Cl-passivated Ge(111), one Cl per top Ge, with 2.4 nm⁻² O added by adsorption, 1.25 nm² cell by HSE06//r2SCAN+rVV10 (remark: a rebuilt layer, which a real surface needn't reach; r2SCAN+rVV10 missed its lab check on level shifts) → highest occupied level of the slab's upper half (relative to vacuum) -6.42 eV, lowest unoccupied level of the slab's upper half (relative to vacuum) -5.17 eV
5.9 HCl nm⁻² on initially bare Si(111) with the (2×2) adatom–rest-atom reconstruction, 1.53 nm² cell by r2SCAN+rVV10 (remark: a rebuilt layer, which a real surface needn't reach; this method missed its lab check on level shifts) → highest occupied level of the slab's upper half (relative to vacuum) -5.51 eV, lowest unoccupied level of the slab's upper half (relative to vacuum) -4.21 eV
4H-SiC(0001), with one H on each top Si atom, after replacing 6.1 H per nm² by Cl, 0.98 nm² cell by r2SCAN+rVV10 (remark: on the hexagonally stacked one of this polytype's two terraces; this method missed its lab check on level shifts) → highest occupied level of the slab's upper half (relative to vacuum) -7.02 eV, lowest unoccupied level of the slab's upper half (relative to vacuum) -3.97 eV